DFT results

- methyl-functionalized amorphous SiO2 (model of SiOCH) with 2.8 Si-CH3/nm² and 1.4 OH/nm², reaction [C2H3O2]* + Ru(EtCp)2 → EtCp* + [C2H3O2]Ru(EtCp) (Ru(EtCp)2 = bis(ethylcyclopentadienyl)ruthenium) at a full inhibitor layer of acetic acid (bound by AcOH + OH* → C2H3O2* + H2O; 0.7 per nm²), 1.45 nm² cell: rev-vdW-DF2//r2SCAN+rVV10 (remark: not checked against measurements; a higher saddle may lie on the way; from a constrained structure, not a true saddle; one patch of a glass that a learned potential made; the slab may have a lower form) ΔE‡ relative to the separated reactants 2.39 eV, barrier height measured from the adsorbed state 3.01 eV
- amorphous InGaZnO4 of low density (5.24 g/cm³), Ga atom (bonded to 4 O at 1.83 to 1.86 Å), defect-free, quenched sample 2: r²SCAN (remark: such values missed their lab check; a learned potential made the glass) NQCC C_Q for Ga-71 12.5 MHz, EFG tensor asymmetry 0.54
- diamond cubic elemental silicon (space group Fd-3m), complex formed by Zn on a lattice site and Al on a lattice site, charge 0, spin 1/2, about Cs symmetry, nucleus: Si with 4 Si at 2.36 to 2.37 Å, 3.82 Å from the atom with the most spin, mean of 2 alike: PBEsol on HSE06 geometries (remark: the cell is far too small for this state) ∫(ρ↑ − ρ↓) dV over the atom's Voronoi cell 0.014 electrons
- the gas-phase dissociative electron attachment e⁻ + SeH(OtBu) → Se(OtBu)⁻ + H: B2GP-PLYP-D3(BJ)//ωB97X-D3(BJ) (remark: not checked against measurements) thermochemical reaction threshold ΔE(0 K) 1.10 eV
- gaseous Ru(CO)4(PMe3), name: tetracarbonyl(trimethylphosphine)ruthenium: ωB97M-V//ωB97X-D3(BJ) (remark: not checked against measurements) VIE 7.58 eV, adiabatic IE 6.57 eV
- a-InGaZnO (In:Ga:Zn = 1:3:6), In atom (neighbours O at 2.11, 2.11, 2.12, 2.20 and 2.24 Å; nearest metal Zn at 3.10 Å; 8.13 Å from the defect) at an O vacancy (charge +1; the missing O was bonded to 1 In and 2 Zn; nearest metals In at 2.0 Å, Zn at 2.5 Å, Zn at 2.9 Å, Zn at 2.9 Å and Zn at 3.0 Å): r²SCAN (remark: not checked against measurements; a learned potential made the glass; it may ionize in a larger cell; this method's Ga and In couplings were 30 to 70% too small in two measured radicals; the isotropic part lacks core polarization; this form is never the stable one in HSE06) ¹¹⁵In Fermi contact hyperfine coupling 45.9 MHz, smallest-magnitude principal value of the ¹¹⁵In hyperfine tensor 45.5 MHz, ¹¹⁵In A-tensor principal value (middle by absolute value) 45.7 MHz, ¹¹⁵In hyperfine coupling tensor principal component (largest in magnitude) 46.5 MHz
- Ru_3 on β-Si3N4(10-10) (4.5 NH2 nm⁻² and 4.5 NH nm⁻²), lowest form found, unreacted with the surface: rev-vdW-DF2 (remark: the same calculation in r2SCAN+rVV10 missed its lab check; may include a change of the surface itself; rests on an intact structure that is metastable against reacting with the surface) energy gain per atom on clustering of isolated adatoms (positive if clustering is favourable) 1.41 eV, energy cost of splitting off one atom as an isolated adatom 2.44 eV, energy per metal atom referenced to the bulk phase of the metal 3.61 eV, Eb = (E_slab + n E_atom − E_cluster/slab)/n 3.54 eV
- a-InGaZnO (In:Ga:Zn = 3:1:2), Zn atom (bonded to 4 O at 1.89 to 2.08 Å), defect-free, quenched sample 2: r²SCAN (remark: such values missed their lab check; a learned potential made the glass) zinc-67 quadrupolar coupling C_Q -23.3 MHz, EFG tensor asymmetry 0.77
- a-InGaZnO (In:Ga:Zn = 2:2:1), O atom (bonded to 1 In and 2 Ga at 1.82 to 2.20 Å), defect-free, quenched sample 1: LAK on r2SCAN geometries (remark: such values missed their lab check; a learned potential made the glass) C_Q(¹⁷O) 5.30 MHz
- 4H-carborundum, Mo in an interstitial position, net spin 1 μB at charge +1 and 0 μB at charge 0: r²SCAN (remark: such values missed their lab check) PL band width W(0 K) for electron capture by the +1 state 0.34 eV, emission linewidth at 0 K for hole capture by the 0 charge state 0.37 eV
- bare NiAl (110) substrate, S atom (in OS; bonded to O, and to Ni and Al of the surface) of reacted SOCl2 (split into OS (on Al and Ni) and 2 × Cl (on Al and Ni)), coverage 1.08 per nm²: r2SCAN ΔSCF on r2SCAN+rVV10 geometries (remark: not checked against measurements; other products may be lower) ΔBE(S 2p3/2) vs. S bonded to O and 2 Cl in SOCl2(g) (adsorbate-free surface work function added) -6.97 eV, initial-state part of the S 2p3/2 shift (relative to S bonded to O and 2 Cl in gaseous SOCl2, after adding the adsorbate-free surface's work function) -3.43 eV, final-state (screening) part of the S 2p3/2 shift (relative to S bonded to O and 2 Cl in gaseous SOCl2, after adding the adsorbate-free surface's work function) -3.54 eV
- the gas-phase dissociative electron attachment e⁻ + AlClBr → AlCl + Br⁻: PBE0-D3(BJ)//ωB97X-D3(BJ) (remark: not checked against measurements) thermochemical reaction threshold ΔE(0 K) -0.79 eV
- t-HfO2:Y (P42/nmc) with 12.5% Y on the cation sublattice and 3.12% charge-compensating V_O on the O sublattice, clamped to the polar phase's (111) plane at +2% biaxial strain, in its own lowest orientation, one quasi-random Hf28Y4O62 cell: LDA (remark: not checked against measurements; the tetragonal cell is distorted, and is tetragonal only on average) min(apc, bpc, cpc) 5.099 Å, intermediate pseudocubic lattice parameter 5.104 Å, largest of the three pseudocubic cell lengths 5.104 Å
- gas-phase reaction Al(CH3CH(CH2)CH3)I2 → Al(CH3CH(CH2)CH3)I + I: a collision-limit estimate on ωB97M-V//PBE0-D3(BJ) with Lindemann falloff (remark: not checked against measurements) log10(k_max / s⁻¹) at 300 °C in 100 Pa N2, with k_max an upper bound on the rate constant -14.0
- CH2C* dissociation to CHC* + H* over the Ru/Si-terminated CsCl-type RuSi(110) slab: r2SCAN+rVV10//rev-vdW-DF2 (remark: the same calculation in rev-vdW-DF2 missed its lab check) barrier height from the adsorbed reactant to the transition state 1.44 eV
- the aqueous cleavage of the Ge-Si bond of GeH2(SiH3)-SiH3 (a cluster model of SiGe) by water (helped by ethylenediamine), 3 further explicit waters, etchant at 1 mol/L, direct path with no adduct: ωB97M-V/SMD//B3LYP-D4 (remark: this method missed its lab check; no saddle was found, so a constrained structure stands in for it) electronic energy of the first transition state relative to the separated reactants (Ge-O forms and Ge-Si breaks) 85.8 kJ/mol
- two H sitting in one O vacancy of amorphous In-Ga-Zn oxide having In:Ga:Zn = 1:1:4, mean over sites: HSE06 (relaxed in HSE06) + transition-state theory with r2SCAN prefactors (remark: a learned potential made the glass; not checked against measurements) log10 rate constant (s⁻¹) for the lowest-barrier conversion of two metal-bound H into one metal-bound H and a hydroxyl, q = 0, T = 100 °C -7.3, log10 rate constant (s⁻¹) for the lowest-barrier conversion of two metal-bound H into one metal-bound H and a hydroxyl, q = 0, T = 250 °C -1.6, log10 rate constant (s⁻¹) for the lowest-barrier conversion of two metal-bound H into one metal-bound H and a hydroxyl, q = 0, T = 400 °C 1.7
- zinc blende AlN co-doped with 8.33% Ca and 4.17% Ta on the cation sites, stress-free, one quasi-random Al42Ca4Ta2N48 cell: HSE06 on r2SCAN+rVV10 geometries (remark: this method missed its lab check) calculated Eg (counting any defect levels) 2.66 eV
- gas-phase reaction SnMe3(NHEt) → SnHMe3 + HN=CHMe: r2SCAN-D4//PBE0-D3(BJ) (remark: not checked against measurements) reaction enthalpy ΔHr at T = 298 K 86.7 kJ mol⁻¹
- intact H2 molecule in the interstitial space of amorphous In–Ga–Zn oxide (In/Ga/Zn = 1/1/2): r²SCAN (remark: a learned potential made the glass; not checked against measurements) scatter (one standard deviation) among sites beside voids of the lowest single-step reaction barrier from H2 to one H on a metal atom and an OH group in charge state 0 0.09 eV, site-to-site standard deviation of the lowest activation energy for a single H2 hop (sites beside voids, charge 0) 0.45 eV
- adsorbed SiClI3 on silicon-terminated MoSi2(10-11) (hexagonal polymorph): rev-vdW-DF2 ΔZPVE on adsorption 0.02 eV, total net Bader charge summed over the adsorbate atoms 0.02 e, ΔWF on adsorption, 1.07 nm² per adsorbate -0.15 eV, harmonic ν_max of the adsorbate 536 cm-1
- B–Se pair (neutral atoms, isolated), lowest electronic state found, relative to the separate atoms: scalar-relativistic CCSD(T) (remark: not checked against measurements) interaction energy ΔE_int at 1.4 Å -1.193 eV, interaction energy ΔE_int at 1.5 Å -3.266 eV
- bare W(110) surface, reaction C2H5O* → C2H4O + H* at a full inhibitor layer of ethanol (bound by EtOH → C2H5O* + ½ H2; 6.7 per nm²), 1.48 nm² cell: transition-state theory on rev-vdW-DF2//r2SCAN+rVV10 (remark: r2SCAN+rVV10 missed its lab check on layers' densities and losses; the loss may only thin the layer; with estimated vibrations) lg(r_net / s⁻¹) per site, competing pathways excluded, T = 150 °C 2.6, lg(r_net / s⁻¹) per site, competing pathways excluded, T = 250 °C 5.3, lg(r_net / s⁻¹) per site, competing pathways excluded, T = 350 °C 7.1, lg(r_net / s⁻¹) per site, competing pathways excluded, T = 450 °C 8.2
- ordered Hf0.5Zr0.5O2 (space group Pc), Hf vacancy defect, polar orthorhombic phase, Hf and Zr in alternate (001) planes, charge -3, spin 1/2, about C1 symmetry, nucleus: Zr with 7 O at 2.00 to 2.31 Å, 2.14 Å from the atom with the most spin: HSE (remark: this charge is never the stable one; the isotropic part is numerically unsure by about 3 MHz; the isotropic part lacks core polarization) ⁹¹Zr isotropic hyperfine coupling constant 12.1 MHz
- breaking of the Si-O bond in a cluster model of SiO2, Si(OH)3-OSiH3, on reaction with HF2⁻ in the aqueous phase, 2 further explicit waters, etchant at 1 mol/L, associative path: ωB97M-V/SMD//B3LYP-D4 (remark: this method missed its lab check) electronic energy of the product complex relative to the isolated reactants -61.1 kJ mol⁻¹
- LaPt (space group Cmcm), (010) top surface, current along [100], single crystal with fully diffuse surfaces: r2SCAN + a Boltzmann size-effect model (remark: not checked against measurements; its bulk resistivity comes from a calculation that missed its lab check) resistivity of a 5 nm wide square wire at 295 K 37.9 μΩ·cm, resistivity of a 10 nm wide square wire at 295 K 28.2 μΩ·cm, resistivity of a 20 nm wide square wire at 295 K 23.5 μΩ·cm
- intermediate in the aqueous oxidation of the Si-Ge bond of SiH(GeH3)(SiH3)-GeH3 (a cluster model of SiGe) by HO2⁻, 3 further explicit waters, etchant at 1 mol/L, multistep oxidation; at this point: adduct: B3LYP-D4/C-PCM d(Si–Ge) for the bond to the leaving group 2.406 Å, length of the new Si-O bond 1.881 Å, ∠(new bond, bond to LG) 87 deg
- dissociation of adsorbed Mo(NH2)F3 into adsorbed Mo(NH)F3 and H on Mo/N-terminated β-Mo2N(001): harmonic transition-state theory on optB88-vdW//rev-vdW-DF2 (remark: the same calculation in rev-vdW-DF2 missed its lab check on barriers; the program warned about an electronic state) log10 k_fwd (s⁻¹) at 200 °C 2.4, log10 k_fwd (s⁻¹) at 300 °C 4.3, log10 k_fwd (s⁻¹) at 400 °C 5.6, common logarithm of the rate constant of the back reaction in s⁻¹ per site, at 300 °C and unit coverages 1.6
- elemental ruthenium (space group P63/mmc), close-packed steps (A and B in turn) on the (0001) surface, unreconstructed, one layer high, from the vicinal (01-19) surface with terraces 10.5 Å wide, mean of two alternating steps: RPBE on rescaled PBEsol geometries (remark: the same calculation in r2SCAN+rVV10 missed its lab check) E_step per period along the step 510 meV, step energy per unit length 186.8 meV/Å
- clean, distorted cubic TaN(100) surface, S atom (in F2S; bonded to 2 F, and to Ta of the surface) of reacted SF6 (split into F2S (on Ta) and 4 × F (on Ta)), coverage 0.65 per nm²: RPBE ΔSCF on r2SCAN+rVV10 geometries (remark: its lab check passed, but had no case like this; the thin slab distorts; the surface is metastable, as it has a lower form; the slab is probably too thin, so it may be 0.4 eV off; other products may be lower) Fermi-referenced S 2p3/2 XPS binding energy calibrated to a single measured peak 165.31 eV
- pristine Cu(111), surface Cu atom (bonded to 9 Cu, and to O of the adsorbate; 0.1 Å above the adsorbate-free surface's top heavy atom) beside intact adsorbed tBuCOOH, coverage 1.14 per nm²: PBEsol ΔSCF on r2SCAN+rVV10 geometries (remark: its lab check passed, but had no case like this) Fermi-referenced Cu 2p3/2 XPS binding energy calibrated to a single measured peak 932.47 eV, XPS chemical shift of Cu 2p3/2 from the substrate component -0.34 eV
- beta-Ga2O3 (space group C2/m), W on Ga's site, on the Ga site with 6 O neighbours at a mean 2.00 Å, net spin 0 μB at charge +3 and 1 μB at charge +2: DD-r2SCAN (remark: such values missed their lab check) Franck–Condon relaxation energy in charge state +3 after a vertical transition from charge state +2 1.18 eV, mean number of phonons emitted (Huang–Rhys factor) on relaxing in charge state +3 from the charge +2 geometry 27, effective vibrational energy ħΩ of the charge +3 state along the +3/+2 configuration coordinate 38 meV, Franck–Condon relaxation energy in charge state +2 after a vertical transition from charge state +3 1.22 eV, mean number of phonons emitted (Huang–Rhys factor) on relaxing in charge state +2 from the charge +3 geometry 27, effective vibrational energy ħΩ of the charge +2 state along the +3/+2 configuration coordinate 39 meV